Simulation summary

crystal; symmetry; functional; remark; energy of mixing from AlP and AlSb in the F-43m structure [meV/atom]
ordered AlSb0.25P0.75; #215; r2SCAN meta-GGA; doubtful: it includes the strain energy of another functional's geometry; 63.97